DFT results

Compound	Symmetry	Functional	Formation energy per atom [eV/atom]
C6H2N3O7Tl	P21/c	r²SCAN+rVV10	-0.22
Zn3CuSr3	C2/m, #12	r2SCAN	-0.17
HgCuSBr	Pmma, #51	r²SCAN+rVV10	-0.36
PdBa6Sb2	P-62m, #189	r²SCAN+rVV10	-0.81
La8As3P3N	R-3m	r²SCAN+rVV10	-1.61
Pt5MnSe	P4/mmm, #123	r2SCAN	-0.28
Os3NiRb2O12	C2, #5	r2SCAN	-1.30
HfMn2Sr3O9	P-3m1, #164	r²SCAN+U	-2.93
AgAl2O6P	C2/c, #15	r2SCAN	-2.51
TlNpO3	P4/mbm	r2SCAN	-2.55
SnCuNi2	Pmmn, #59	r2SCAN	-0.10
Co4BiO8	C2/m, #12	r²SCAN+U	-1.11
GdCsSeS	P6_3mc, #186	r²SCAN+rVV10	-2.07
PtRh2B2	Cc, #9	r2SCAN	-0.31
BiAgLi2	F-43m, #216	r2SCAN	-0.39
BiPd6Y12	Im-3, #204	r2SCAN	-0.69